| compound | symmetry | case | method | remark | result |
|---|---|---|---|---|---|
| diamond cubic Si | Fd-3m | Al on Si's site next to Al on Si's site, net spin 1 μB at charge -1 and 0 μB at charge -2 | HSE06 | the pair isn't bound at some charges; such energies were too low in their lab check | Franck-Condon photoionization energy for electron release from charge -2 0.28 eV; vertical emission energy for radiative hole capture at charge state -2 0.86 eV |
| the transition state for diffusion of F into the Si/Ti-terminated TiSi(210) surface | - | axes b < c < a, the most weakly bound atom of an adsorbed layer of 10.3 F atoms/nm² (10 per cell), with the others left on the surface, between its most stable site on the surface and that up to 2.15 Å deep | rev-vdW-DF2 | - | vertical position of F above the clean surface's outermost atoms -1.71 Å; d_min(F–Si) 2.10 Å; d_min(F–Ti) 2.13 Å; d(F–F) to the nearest other atom of the adlayer 3.87 Å; Bader net atomic charge Q(F) -0.90 e |
| MFM capacitor at V = 0 (film: Pca21 Hf0.5Zr0.5O2 (001), both electrodes: W (110)) | - | 8-cation-layer monodomain film, cation-ordered, sharp interfaces, bcc W electrodes strained to the film lattice, 1/2 excess O per terminal cation at the top interface, P referenced to cubic fluorite and directed toward the top electrode | RPBE on r2SCAN+rVV10 geometries | not checked against measurements | ΔΦ_Bn (top interface, vs. stoichiometric interface) -0.53 eV |
| charge-compensated Ga/Sc co-doped polar orthorhombic Hf0.5Zr0.5O2 (Pca2_1) with Ga on 3.12% and Sc on 3.12% of cation sites and vacancies on 1.56% of O sites | - | unstressed, disorder represented by a single Hf15Zr15GaScO63 quasirandom cell | r2SCAN+rVV10 | - | volumetric mass density 8.032 g/cc; effective IR-active phonon frequency 303 cm⁻¹ |
| zinc-blende GaAs | F-43m, No. 216 | vacant As site complexed with a Mg-on-Ga substitution, charge +2, atom: As with 3 Ga at 2.42 to 2.45 Å and 1 Mg at 2.49 Å, 2.5 Å from the defect | PBEsol ΔSCF on r2SCAN geometries | such values missed their lab check; one k-point can split like atoms by about 0.3 eV | As 3d binding energy shift with respect to the pristine bulk 0.03 eV |
| water-solvated [MoO(C2O4)(OH)(H2O)2] complex | - | octahedral, doublet, ligand bound by 2 carboxyl O; ligand, in any protonation state: oxalate | B3LYP-D4/C-PCM with 12 explicit outer waters | - | mean molybdenum–carboxyl oxygen bond length 2.072 Å; average molybdenum–oxo bond length 1.680 Å; mean Mo–O(hydroxido) bond length 1.914 Å; average Mo–O_w bond distance 2.202 Å; number of H-bonds donated to outer-shell waters 5; H-bond count with outer waters (solute as acceptor) 3 |
| bare InAs(110) | - | Mo atom (in ClMoO2; bonded to 2 O and Cl, and to As of the surface) of the adsorbed product of the step MoO2Cl2 → MoO2Cl* + Cl*, coverage 0.64 per nm² | HSE06 ΔSCF on r2SCAN+rVV10 geometries | not checked against measurements; the product may have lower forms; less sure, as electrons probably drifted into a level that the hole pulls down; less sure for a transition metal in a compound | Mo 3d5/2 binding energy minus that of Mo coordinated by 2 O and 2 Cl in gas-phase MoO2Cl2 -3.98 eV |
| CH3CHCH2 on Al-terminated NiAl(100) | - | - | detailed balance with unit sticking on r2SCAN+rVV10//rev-vdW-DF2 | the same calculation in rev-vdW-DF2 missed its lab check on binding energies | log₁₀ of the desorption rate coefficient in s⁻¹ at 200 °C -1.4; log₁₀ of the desorption rate coefficient in s⁻¹ at 300 °C 1.9; log₁₀ of the desorption rate coefficient in s⁻¹ at 400 °C 4.1 |
| wurtzite AlN | P63mc, No. 186 | Zr-on-Al substitution complexed with a B-on-Al substitution, global-minimum configuration found for each charge state | DD-r2SCAN | its two charges lie on unlike sites or axes; not checked against measurements | E(0/-) - E_VBM 5.51 eV; pressure derivative of the (0/-1) level position above the valence-band maximum 35 meV/GPa; pressure dependence of the (0/-1) level depth below E_C, d(E_C − E_T)/dP 8 meV/GPa |
| HN(CH3)2 on the Ni/Si-terminated NiSi(010) surface (b < a < c setting) | - | - | r2SCAN+rVV10//rev-vdW-DF2 | the same calculation in rev-vdW-DF2 missed its lab check on binding energies | harmonic Gibbs free energy of adsorption at 10 Pa and 200 °C -0.35 eV; harmonic Gibbs free energy of adsorption at 10 Pa and 300 °C -0.08 eV; harmonic Gibbs free energy of adsorption at 10 Pa and 400 °C 0.17 eV |
| low-cristobalite SiO2(101) (single-silanol coverage: 4.9 nm⁻²) | - | band of the O-H stretch of OH bonded to Si (2 modes per cell) at the reacting site after the step O-Hf(C5H5)2Cl* + H2O → O-Hf(C5H5)2(OH)* + HCl (earlier: HfCp2Cl2 binds at O-H and loses Cl as HCl), computational cell 1.6 nm² in area | rev-vdW-DF2 | such values missed their lab check in r2SCAN+rVV10; the product may have lower forms | intensity-weighted harmonic frequency ΣI_iω_i/ΣI_i 3686 cm⁻¹ |
| H interstitial near the Si(001) interface with HfSiO4 | - | 0.1 Å into the amorphous HfSiO4 from interface 2, the lower (001) face of Si against HfSiO4, bonded to 2 Si at charge +1, bonded to 1 Si at charge -1 | HSE06 | one site in one model; shallow levels aren't counted | stable charge state q for E_F = E_V (Si) 1 e; thermodynamically stable charge state for E_F at the Si CBM -1 e |
| orthorhombic Hf1 O2 | Pca21, No. 29 | In-on-Hf substitution, charge +1, spin 1, about C1 symmetry, nucleus: Hf with 7 O at 2.03 to 2.18 Å, 3.16 Å from the atom with the most spin | HSE06 | a lower, rearranged state exists; the electron may be partly the host's own; the isotropic part lacks core polarization | principal component of A(¹⁷⁷Hf) with the smallest absolute value -13.5 MHz; intermediate-magnitude principal value of the ¹⁷⁷Hf hyperfine tensor -14.4 MHz; ¹⁷⁷Hf HFC principal value A_ii (greatest in magnitude) -14.8 MHz |
| W at the symmetric Σ9 (221)[1-10] tilt GB in Ir (fcc) | - | substitutional at Ir site, 1.13 solute atoms/nm² | PBEsol + Landauer transport | the same calculation in r2SCAN missed its lab check on pure metals' clean boundaries; may not be converged | Δγ_GB (specific resistance change from the clean GB) 0.050 fΩ m²; areal resistance 0.660 fΩ m²; R̄ 56.6 %; Landauer conductance per unit area 0.8573 ×10¹⁵ S/m² |
| amorphous phase of In-Ga-Zn-O with 1:4:1 cation stoichiometry | - | In atom (bonded to 5 O; 3.98 Å from the defect) at an O vacancy (charge +2; the missing O was bonded to 1 In and 2 Ga; nearest metals Ga at 2.6 Å, In at 2.6 Å, Ga at 2.8 Å, Ga at 3.0 Å and Ga at 3.2 Å) | LAK on r2SCAN geometries | such values missed their lab check, which had only other elements; a learned potential made the glass; the sign means little, as η is near 1 | ¹¹⁵In nuclear quadrupole coupling constant (C_Q) 66 MHz |
| stibnite Sb2S3 | Pnma, No. 62 | Sn-on-Sb substitution, substitutional on Wyckoff letter c (multiplicity 4), sulfur coordination number 5, mean neighbour distance 2.70 Å | r2SCAN+rVV10 with HSE06 band edges | this method missed its lab check on levels | ZPL (e⁻ capture at q = 0) 1.26 eV; lattice reorganization energy λ (e⁻ capture, initial q = 0) 0.45 eV; mean phonon energy ħω for electron capture at q = 0 24 meV; lower limit on the Huang–Rhys factor for electron capture by a center of charge 0 18.7; classical barrier for nonradiative electron capture in the 0 charge state 0.36 eV; 300 K emission peak width (FWHM) for capture of a CBM electron by the 0 charge state 0.37 eV |